Q: What does MS-B86bl give for a sheet of MnC2O6 in R-3 (4 layers)?
A: The conduction band minimum below the vacuum level is 5.6 eV.